DFT results

r²SCAN run on Ba2GeSe4 (space group Ama2, orthorhombic), -2.4% biaxial strain in the (001) plane finished: lattice parameter a = 10.46 Å, b-axis lattice constant = 10.80 Å, unit cell dimension c = 7.915 Å, mass density = 4.926 g cm⁻³, average nearest-neighbour interatomic distance = 2.590 Å, shortest Ba–X distance (X in the first shell) = 3.133 Å
r²SCAN run on intermetallic Mg2Pd2Zn (space group Immm, orthorhombic) (remark: without LO-TO splitting) finished: highest optical phonon frequency at Γ = 298 cm⁻¹
AFQMC run on GeSe (space group Pmn21) finished: cohesive energy = 3.395 eV per atom; vs lab value: GeSe (Pnma): cohesive energy 642 kJ/mol (heats of formation)
MS-PBEl run on CdSnSe (space group P3m1) finished: theoretical band gap = 0.00 eV
PBEsol run on intermetallic VPd2 (space group Immm, orthorhombic), -2.4% uniaxial strain along [001] finished: softest optical mode frequency at q = 0 (negative if unstable) = 140.0 cm⁻¹
r²SCAN run on ordered HgSn0.5Si0.5As2 (space group I-4, tetragonal) (remark: without LO-TO splitting) finished: highest optical phonon frequency at Γ = 362 cm⁻¹
r²SCAN run on Ga3NAs2 (space group I-4m2, tetragonal) finished: average volume per atom = 18.4 A^3/atom
PET-MAD-S 1.6 (machine-learned potential) run on Ra3SrSe4 (space group Cmmm) (remark: without LO-TO splitting) finished: highest optical phonon frequency at Γ = 155 cm⁻¹
PBEsol run on Li3BrICl (space group Cc, monoclinic) finished: mean high-frequency relative permittivity = 2.967, long-wavelength refractive index n_∞ averaged over polarisation directions = 1.723
SCAN run on AgScS2 (silver scandium sulfide) (space group P3m1, trigonal) (remark: doubtful: it includes the strain energy of another functional's geometry) finished: formation energy per atom = -1.43 eV per atom
SG4 run on BaPdO3 (barium palladium oxide) (space group P6_322, hexagonal) finished: direction-averaged hole mass m_h (harmonic mean) = 2.088 mₑ, Hill shear modulus = 34.03 GPa, VRH Young's modulus = 90.63 GPa, elastic constant C11 = 113.5 GPa, elastic constant C12 = 68.95 GPa
r²SCAN run on Ga5AlP3Sb3 (space group P3m1) (remark: without LO-TO splitting) finished: highest optical phonon frequency at Γ = 434 cm⁻¹